Computed values

Calculations on Cl-substituted α-quartz SiO2(0001) (7.0 O nm⁻² removed from the clean siloxane surface, 2 Cl added per O removed) (1.44 nm² surface cell) with r²SCAN+rVV10 (remark: a rebuilt layer, which a real surface needn't reach) yield a broken back-bond count per simulation cell of 11. Calculations on the (0001) surface of β-Si3N4 carrying 6.0 fluorine atoms and 6.0 NH groups per nm², following HF adsorption to a coverage of 1.3 nm⁻² (1.50 nm² surface cell) with r²SCAN+rVV10 (remark: a rebuilt layer, which a real surface needn't reach) yield a broken back-bond count per simulation cell of 2. With r²SCAN+rVV10, we obtain for the 2×1-reconstructed Si0.5Ge0.5(100) surface, one H per dimer atom, after 0.8 H per square nanometre are replaced by Cl (1.23 nm² surface cell) (remark: one random arrangement of the alloy) a broken back-bond count per simulation cell of 0.0. Calculations on initially bare NiO(100), after replacing 5.8 O per nm² by 2 Cl each (1.38 nm² surface cell) with r²SCAN+rVV10 (remark: a rebuilt layer, which a real surface needn't reach) yield a broken back-bond count per simulation cell of 7.